Simulation summary

Formula	System	Functional	Remark	Result
amorphous SiO2 with 4.1 Si-CH3 per nm²	reaction Mo(CO)6 → MoC6O6(CH3)* (in which the surface's Si-C bond parts, with what it took from the surface in brackets), 1.45 nm² cell	rev-vdW-DF2//r2SCAN+rVV10	r2SCAN+rVV10 missed its lab check on barriers; may include the release of crowding strain; one patch of a glass that a learned potential made; the slab may have a lower form	activation energy E_a referenced to the adsorbed state 3.37 eV; E_TS relative to the separated reactants 2.91 eV
amorphous InGaZnO4 cooled from the melt at 3 K/ps	In atom (bonded to 5 O; 3.76 Å from the defect) at an O vacancy (charge +2; the missing O was bonded to 2 Ga and 2 Zn; nearest metals Ga at 2.1 Å, Zn at 2.2 Å, Zn at 2.3 Å, Ga at 2.3 Å and In at 3.4 Å)	DFT (r2SCAN)	not checked against measurements; a learned potential made the glass; without the cell's charged background, about 0.2 eV higher per unit of positive charge; with the core hole its sign may differ	initial-state contribution to the In 1s binding energy shift from the average over In atoms in the defect-free film -0.09 eV; initial-state ΔBE(In 1s) vs. the same atom without the defect -0.04 eV